Calculated properties

amorphous InGaZnO4, O atom (bonded to 2 In and 1 Ga; 1.57 Å from the defect) at interstitial H (charge -1; as a hydroxyl; nearest metals Ga at 2.3 Å, In at 2.4 Å, Ga at 2.4 Å, Ga at 2.6 Å and In at 3.0 Å)
functional: r2SCAN
remark: such values missed their lab check; a learned potential made the glass; metals trap two of the electrons, and in HSE06 such forms are almost never as stable as charge +1; includes a lasting rearrangement of the glass
¹⁷O C_Q: 4.56 MHz
quadrupolar asymmetry: 0.57